DFT results

According to GGA-PBEsol, PbB2CGe in Ima2 (at 9 GPa) has a longest distance from Ge to its first shell of neighbours of 2.152 Å and a change in volume of -10.56 %.
According to r2SCAN meta-GGA, NbTiGe2 in Cmmm, orthorhombic (biaxially strained by -1.5% in the (001) plane) has a longest distance from Ge to its first shell of neighbours of 3.060 Å and a strain normal to the (001) plane of 1.430 %.
At the r2SCAN meta-GGA level, Si7Ge3Sn4 in Imm2, orthorhombic (uniaxially strained by +0.5% along [010]) shows a longest distance from Ge to its first shell of neighbours of 2.604 Å and a mean transverse strain of -0.116 %.
At the GGA-PBEsol level, Ti4Si3Ge in P2/m, monoclinic (biaxially strained by -1.2% in the (001) plane) shows a longest distance from Ge to its first shell of neighbours of 2.945 Å and a strain normal to the (001) plane of 1.097 %.
According to GGA-PBEsol, Ge3Si11 in Imm2, orthorhombic (under 6 GPa pressure) has a longest distance from Ge to its first shell of neighbours of 2.344 Å and a change in volume of -5.784 %.
According to GGA-PBEsol, Ge3Si3N8 in Pm, monoclinic (under 2 GPa pressure) has a longest distance from Ge to its first shell of neighbours of 1.852 Å and a change in volume of -0.922 %.
According to GGA-PBEsol, NbTiSiGe in Pmmm, orthorhombic (uniaxially strained by +3% along [001]) has a longest distance from Ge to its first shell of neighbours of 3.034 Å and a mean transverse strain of -1.140 %.
At the GGA-PBEsol level, Ti2Mo2Si3Ge in Pm, monoclinic (biaxially strained by -0.5% in the (001) plane) shows a longest distance from Ge to its first shell of neighbours of 3.012 Å and a strain normal to the (001) plane of 0.475 %.
At the GGA-PBE level, Ru2PtNiGe4 in Pm (+0.8% biaxial strain in the (001) plane) shows a longest distance from Ge to its first shell of neighbours of 2.922 Å and a strain normal to the (001) plane of -0.780 %.
At the PBE+D3(BJ) level, Sn3GeSe8 in P2/m, monoclinic (uniaxially strained by +2% along [100]) shows a longest distance from Ge to its first shell of neighbours of 2.630 Å and a mean transverse strain of -0.708 %.
At the r2SCAN meta-GGA level, Si5C3Ge2 in Imm2, orthorhombic (biaxially strained by +3% in the (001) plane) shows a longest distance from Ge to its first shell of neighbours of 2.346 Å and a strain normal to the (001) plane of -2.269 %.
At the GGA-PBE level, SnGeSc4Te8 in C222, orthorhombic (biaxially strained by +3% in the (001) plane) shows a longest distance from Ge to its first shell of neighbours of 3.157 Å and a strain normal to the (001) plane of -2.079 %.